Computed values

We ran DFT (r2SCAN) on the (1 1 0) TiNiZn2 surface (space group F-43m, No. 216) (NM calculation) and found that its surface energy is 1.8 J/m².
We ran DFT (r2SCAN) on the (11-21) NbSn2 surface (space group P6_222, No. 180) and found that its surface energy is 1.1 J/m².
We ran DFT (r2SCAN) on the (2 1 0) LiCu2Si surface (space group Fm-3m, No. 225) and found that its surface energy is 1.3 J/m².
When the (1 1 2) K2C2 surface (space group I4_1/acd, No. 142) is calculated with DFT (r2SCAN), the surface energy is 0.2 J/m².
We ran DFT (r2SCAN) on the (111) surface of LiPd2Sb2 (space group C2/m) and found that its surface energy is 0.4 J/m².
When the (11-20) surface of Cd4ZnSe5 (space group R3m) is calculated with DFT (r2SCAN), the surface energy is 0.3 J/m².
When the (1 1 0) NaAg15Ga16Se24S8 surface (space group P1, No. 1) is calculated with DFT (r2SCAN), the surface energy is 0.4 J/m².
We ran r²SCAN+rVV10 on the (0 1 0) Cu2ZnSnTe3Se surface (space group Cm, No. 8) and found that its surface energy is 0.5 J/m².
When the (0 1 1) ScVO4 surface (space group Cmcm, No. 63) is calculated with DFT (r2SCAN), the surface energy is 0.8 J/m².
When the (0 1 0) MgB2C2 surface (space group Pnnm, No. 58) is calculated with r²SCAN+rVV10 (remark: may be polar), the surface energy is 2.0 J/m².
We ran DFT (r2SCAN) on the (3 0 1) Ni4Pt4Ga surface (space group I4/mmm, No. 139) and found that its surface energy is 1.8 J/m².
We ran DFT (r2SCAN) on the (10-11) TiNbC surface (space group P3m1, No. 156) and found that its surface energy is 2.2 J/m².
We ran DFT (r2SCAN) on the (103) surface of Tl2PbBi (space group P4/mmm) (remark: perhaps lowered by a distortion) and found that its surface energy is 0.3 J/m².
We ran DFT (r2SCAN) on the (1 1 0) Co16CuSi15 surface (space group Fm-3m, No. 225) and found that its surface energy is 1.4 J/m².
We ran DFT (r2SCAN) on the (2 2 1) Ti3W13 surface (space group Pm-3m, No. 221) and found that its surface energy is 3.5 J/m².
We ran DFT (r2SCAN) on the (1 1 1) Tb3Al surface (space group Pm-3m, No. 221) and found that its surface energy is 1.1 J/m².